Calculated properties

| Crystal | System | Method | Remark | log10(rate on TiN(100) / rate on SiO<sub>2</sub>) at 150 °C | log10(rate on TiN(100) / rate on SiO<sub>2</sub>) at 250 °C |
|---|---|---|---|---|---|
| bare TiN(100) surface versus an amorphous SiO<sub>2</sub> surface with 4.1 OH per nm² | initial uptake of RuO4 after the inhibitor butyl(dimethylamino)dimethylsilane (100 Pa; a full layer wherever it stays), partial pressure of the precursor: 10 Pa | transition-state theory on optB88-vdW//r²SCAN+rVV10 (no better than guessing on published processes) | r2SCAN+rVV10 missed its lab check on sticking probabilities; first steps on ideal surfaces, not a film's selectivity; one patch of a glass that a learned potential made; the slab has a lower form; this approach missed its lab check on selectivity; uptake on SiO2 may be too high; uptake on TiN(100) may be too high | 7.4 | 7.4 |